Computed values

According to DFT-r2SCAN, Ta2IrNi8 (space group C2/m) has a near-Fermi-level density of states (DOS, window half-width ≈ 0.4 eV) of 0.973 states/eV per atom.
At the rev-vdW-DF2 level, ordered GeSe0.75Te0.25 (space group Pm, #6) (+1.6% axial strain in the [010] direction) shows a harmonic average of the effective mass of holes over crystal directions of 0.324 mₑ, an energy relative to the unstrained structure of 0.921 meV atom⁻¹ and a uniaxial stress (tension positive) of 0.732 GPa.